Simulation summary

Within r2SCAN, the La-Pd-Cu-Zn compound LaPd₄CuZn₂ in R3̄m, rhombohedral is found to have a ΔEf of -0.56 eV per atom. Within r2SCAN, Sc8P4Se3 in C2/m is found to have a ΔEf of -1.67 eV per atom. Within r2SCAN, the Y-Ni-Rh compound YNi₄Rh in F4̄3m, cubic is found to have a ΔEf of -0.23 eV per atom. Within r2SCAN, ZnH₂Se₂O₆ in P2₁/c, monoclinic is found to have a ΔEf of -1.03 eV per atom. K₂GeSeS₂ in P1̄, triclinic was studied in r2SCAN+rVV10, where its ΔEf equals -1.08 eV per atom. the Ta-Nb-Fe-Al compound Ta₂NbFe₈Al in P3m1, trigonal was studied in r2SCAN, where its ΔEf equals -0.09 eV per atom. the cadmium manganese platinum oxide CdMnPtO₆ in P3̄1c, trigonal was studied in r2SCAN, where its ΔEf equals -1.09 eV per atom. Within r2SCAN, the lanthanum iron germanide La₃Fe₂Ge₇ in Cmmm, orthorhombic is found to have a ΔEf of -0.53 eV per atom. the Ca-Au-Zn compound CaAu₈Zn₂ in C2/m, monoclinic was studied in r2SCAN, where its ΔEf equals -0.30 eV per atom. the Eu-Cu-Sn compound EuCuSn₂ in Cmcm, orthorhombic was studied in r2SCAN, where its ΔEf equals -0.49 eV per atom. Within r2SCAN+U, BaSrLaWO6 in P222 is found to have a ΔEf of -3.03 eV per atom. Fe₂Hf₂Si₂C in C2/m, monoclinic was studied in r2SCAN, where its ΔEf equals -0.56 eV per atom. V₂Ba₅O₄S₈ in Cmce, orthorhombic was studied in r2SCAN, where its ΔEf equals -2.23 eV per atom. Within r2SCAN, Tm5Zr3Ni16As12 in P-62m is found to have a ΔEf of -0.88 eV per atom. Within r2SCAN, BaCePd2As2 in P-3m1 is found to have a ΔEf of -1.23 eV per atom. Within r2SCAN+rVV10, Tl3InAt4 in I4/mmm is found to have a ΔEf of -0.51 eV per atom. the lanthanum ruthenium boride LaRu₂B₂ in Fddd, orthorhombic was studied in r2SCAN, where its ΔEf equals -0.59 eV per atom. Within r2SCAN+rVV10, the cesium lanthanum uranium telluride Cs₃La₃UTe₈ in R3̄m, rhombohedral is found to have a ΔEf of -1.58 eV per atom. Within r2SCAN, the europium nickel germanide EuNiGe₂ in Cmcm, orthorhombic is found to have a ΔEf of -0.66 eV per atom. Within r2SCAN, Ba2Au3Zn4Ga in P-4m2 is found to have a ΔEf of -0.49 eV per atom. the Hf-Au-Zn compound HfAuZn in P6₃/mmc, hexagonal was studied in r2SCAN, where its ΔEf equals -0.41 eV per atom. BiTeO₃F in P2₁/m, monoclinic was studied in r2SCAN, where its ΔEf equals -1.48 eV per atom. Within r2SCAN+rVV10, the cesium potassium gold arsenide CsK₂Au₃As₂ in R3̄m, rhombohedral is found to have a ΔEf of -0.58 eV per atom. Within r2SCAN+rVV10, GeAtBr in P3m1, trigonal is found to have a ΔEf of -0.35 eV per atom. Within r2SCAN, CuHo₂B₈O₁₆ in Pbam, orthorhombic is found to have a ΔEf of -2.75 eV per atom. the lithium manganese neptunium oxide LiMnNp₂O₈ in Cmmm, orthorhombic was studied in r2SCAN+U, where its ΔEf equals -2.61 eV per atom. Within r2SCAN, the Sr-Au-In compound Sr₂AuIn₂ in Amm2, orthorhombic is found to have a ΔEf of -0.62 eV per atom. Within r2SCAN, the Pt-Cu-Au compound Pt₃Cu₂Au in Fddd, orthorhombic is found to have a ΔEf of -0.10 eV per atom. Within r2SCAN+rVV10, the Ba-Mg-Bi compound Ba₂Mg₃Bi₄ in Cmce, orthorhombic is found to have a ΔEf of -0.75 eV per atom. the Hf-Co-Ga compound HfCo₄Ga in F4̄3m, cubic was studied in r2SCAN, where its ΔEf equals -0.20 eV per atom. Within r2SCAN, HfBaOS₂ in P4/mmm, tetragonal is found to have a ΔEf of -2.62 eV per atom. Within r2SCAN, SnGaPdIrSr in P4/nmm, tetragonal is found to have a ΔEf of -0.66 eV per atom.